Computed values

According to PBEsol, the (110) surface of Nb4VC5 (space group C2/m) (5.9 Å film) has a surface energy per unit area of 3.43 J m⁻².
According to SevenNet-l3i5 (machine-learned potential), GaAlBe<sub>2</sub>Si<sub>2</sub>N<sub>6</sub> (space group P1) has a ΔE<sub>f</sub> of -1.13 eV atom⁻¹.